Simulation summary

| formula | system | method | remark | result |
|---|---|---|---|---|
| monolayer of MoSe₂ atop a polar Ga₂Se₃ monolayer isostructural with α-In₂Se₃ | switching-induced change, dipole away from MoSe₂ to toward MoSe₂, 2×2/√3×√3R30° cell, polar layer strained | optB86b-vdW | not checked against measurements; sensitive to the choice of valence shells | ΔE per unit area 1.07 meV/Å^2 |
| monolayer HfSe2 on a polar monolayer of α-In2Se3-type In2Te3 | 2×2 on √3×√3 cells, rotated by 30°, the polar layer strained to fit, as the polar layer's dipole switches from away from HfSe2 to toward it | rev-vdW-DF2 | not checked against measurements; rough, as the gap is nearly or fully closed; sensitive to the choice of valence shells | ΔE per unit area 0.45 meV/Å^2 |
| monolayer of PtSe₂ atop a polar In₂Te₃ monolayer isostructural with α-In₂Se₃ | switching-induced change, dipole away from PtSe₂ to toward PtSe₂, 2×2/√3×√3R30° cell, polar layer strained | r2SCAN+rVV10 | not checked against measurements | ΔE per unit area 0.85 meV/Å^2; shift of the electrostatic potential in the vacuum above relative to that in the vacuum below 1.955 V; change in conduction band offset (PtSe₂ CBM minus polar-layer CBM) -1.026 eV; relative electrostatic potential shift ΔV_avg (PtSe₂ atomic-site average minus polar-layer atomic-site average) 0.945 V |